Ce<sub>3</sub>Co<sub>2</sub>Zn<sub>2</sub> (C2/m), on the lattice of La3Co2Zn2
functional: DFT-PBEsol
magnetic moment: 0.11 μB/atom

C4H20B4Cl2N2O6 (P-1), +2.4% uniaxial strain along [010], other dimensions held
functional: HSE06+D3
computed smallest direct gap: 5.477 eV

MgMnRu<sub>2</sub> (R-3m)
functional: DFT-r2SCAN
volume: 13.8 Å³/atom

La<sub>3</sub>FeGaS<sub>7</sub> (P6<sub>3</sub>), spins ferromagnetic
functional: DFT-PBEsol
remark: doubtful: the run may have ended in a false, metastable or unconverged electronic or spin state
computed band gap: 0.52 eV